DFT results

According to HSE06, Hg on Al's site in wurtzite AlN (space group P63mc) (charge 0, spin 1/2, about C3v symmetry, nucleus: N with 4 Al at 1.89 Å, 2.86 Å from the atom with the most spin, mean of 3 alike) has a ¹⁴N isotropic hyperfine coupling constant of 2.93 MHz, a ¹⁴N dipolar HFCC A_dip (A∥ = A_iso + 2A_dip) of 2.12 MHz, a quadrupolar coupling constant C_Q for nitrogen-14 of -0.08 MHz, a site spin magnetisation (Voronoi-cell integration) of 0.037 electrons, a s-orbital spin population in the atom's PAW sphere of 0.002 electrons and a site-projected net spin of p character (PAW sphere) of 0.027 electrons.